Computed values

| Formula | Case | Functional | Remark | Adsorption energy E_ads (negative = exothermic) [eV] |
|---|---|---|---|---|
| HfBr4 adsorbate on a dried a-SiO2 slab with strained, exposed Si and 1.4 free OH groups/nm² | molecularly adsorbed at 0.69 per nm² | RPBE-D3//r2SCAN+rVV10 | the same calculation in r2SCAN+rVV10 missed its lab check; one small patch, and a learned potential made the glass; the surface is metastable, as it has a lower form; at best metastable, as a reacted form is lower in r2SCAN+rVV10 | -0.95 |